DFT results

formula, system, method, remark, ¹⁷O C_Q [MHz]
melt-quenched amorphous InGaZnO4 (quench rate 270 K/ps), "O atom (bonded to 3 In and 2 Zn at 2.14 to 2.36 Å), defect-free, quenched sample 7", r2SCAN with semicore states, such values missed their lab check; a learned potential made the glass, 1.88